DFT results

Calculations on K2VCl4 (space group I4/mmm) with r2SCAN+U+rVV10 shifted to the HSE06 gap yield an onset of direct absorption at 1 per μm of 5.45 eV, a calculated onset above band gap of 1.45 eV, an onset of direct absorption at 10 per μm of 5.54 eV, a direct absorption at 589 nm of 0.00 per μm and an efficiency of an ideal solar cell 0.5 μm thick by direct absorption of 0.0 %.

With r2SCAN+rVV10, we obtain for CsHoSiS4 (space group P212121) a hole mass (along b) of 1.0 m_e and a hole mass (along a) of 2.9 m_e.

With DFT-r2SCAN, we obtain for Ca6Pd2Si (space group P-62m, #189) a mean Bader charge (Ca) of 1.27 e, a mean Bader charge (Pd) of -2.45 e and a mean Bader charge (Si) of -2.70 e.

Calculations on Ti6MoBi2 (space group P-62m) with DFT-r2SCAN yield a resistivity times mean free path along worst axis of 40.1 ×10⁻¹⁶ Ω m².